DFT results

Formula	Symmetry	System	Theory	Result
V₂HfWS₈	Pmm2	same cell size and shape as V₂TiWS₈	PBEsol+DMFT	largest long-lived d-shell local moment in the paramagnetic state 0.711 Bohr magnetons; largest instantaneous d-electron local moment 1.859 Bohr magnetons; quasiparticle mass enhancement factor m*/mb 1.521
CoNiAl5	Cm	-	PBEsol+DMFT	largest long-lived d-shell local moment in the paramagnetic state 0.156 Bohr magnetons; largest instantaneous d-electron local moment 1.364 Bohr magnetons; quasiparticle mass enhancement factor m*/mb 1.204
ZrTiV2O8	P1	-	PBEsol+DMFT	largest long-lived d-shell local moment in the paramagnetic state 0.987 Bohr magnetons; largest instantaneous d-electron local moment 1.555 Bohr magnetons
Ti₂PtPd	Cmmm	-	PBEsol+DMFT	largest long-lived d-shell local moment in the paramagnetic state 0.294 Bohr magnetons; largest instantaneous d-electron local moment 1.651 Bohr magnetons; quasiparticle mass enhancement factor m*/mb 1.282
Ta₃Ru₂In₃	P-62m	-	PBEsol+DMFT	largest long-lived d-shell local moment in the paramagnetic state 0.000 Bohr magnetons; largest instantaneous d-electron local moment 1.498 Bohr magnetons; quasiparticle mass enhancement factor m*/mb 1.044
MnHfCl₆	R-3	-	PBEsol+DMFT	largest long-lived d-shell local moment in the paramagnetic state 4.859 Bohr magnetons; largest instantaneous d-electron local moment 4.873 Bohr magnetons
In4Ni4BiSb3	P-43m	-	PBEsol+DMFT	largest long-lived d-shell local moment in the paramagnetic state 0.038 Bohr magnetons; largest instantaneous d-electron local moment 0.938 Bohr magnetons; quasiparticle mass enhancement factor m*/mb 1.173
VMnIrNi	Pmmm	-2% uniaxial strain parallel to [100]	PBEsol+DMFT	largest long-lived d-shell local moment in the paramagnetic state 2.205 Bohr magnetons; largest instantaneous d-electron local moment 2.845 Bohr magnetons
Pd₄S₃O	I-42m	-	PBEsol+DMFT	largest long-lived d-shell local moment in the paramagnetic state 0.000 Bohr magnetons; largest instantaneous d-electron local moment 0.857 Bohr magnetons; quasiparticle mass enhancement factor m*/mb 1.092
CoSi₂	I4/mcm	-	PBEsol+DMFT	largest long-lived d-shell local moment in the paramagnetic state 0.069 Bohr magnetons; largest instantaneous d-electron local moment 1.320 Bohr magnetons; quasiparticle mass enhancement factor m*/mb 1.153
Ti₂Al₅	C2/m	-	PBEsol+DMFT	largest long-lived d-shell local moment in the paramagnetic state 0.230 Bohr magnetons; largest instantaneous d-electron local moment 1.673 Bohr magnetons; quasiparticle mass enhancement factor m*/mb 1.203
Pt₃Ni₂Au	P4/mmm	-	PBEsol+DMFT	largest long-lived d-shell local moment in the paramagnetic state 0.366 Bohr magnetons; largest instantaneous d-electron local moment 1.062 Bohr magnetons; quasiparticle mass enhancement factor m*/mb 1.541